At the r²SCAN level, TiV₃Ru₂Si₄ in Amm2 shows a mean nearest-neighbour (NN) distance of vanadium for a coordination number of 15 of 2.850 angstrom.